[BEEF-vdW on rev-vdW-DF2 geometries] clean Cu(100) single-crystal surface, ordered monolayer of the phosphonic acid C8H19O3P (R-PO(OH)2 → RPO3* + H2, R = octyl), Γ = 4.51 molecules nm⁻², 2/cell (remark: this kind of calculation missed its lab check; such changes were mostly too negative): work function shift ΔΦ on coating = 0.21 eV